Calculated properties

At the r²SCAN+rVV10 level, S-adsorbed Ir(111) (θ = 15.7 S/nm², initially adsorbate-free surface) (A = 0.76 nm² per surface cell) (remark: a rebuilt layer, which a real surface needn't reach; from a provisional projection) shows a mean S-Ir ICOHP (added S bonded to 4 Ir, with at least one of those over 0.6 Å above it) of -3.15 eV and a mean S-Ir bond order ICOBI (added S bonded to 4 Ir, with at least one of those over 0.6 Å above it) of 0.44.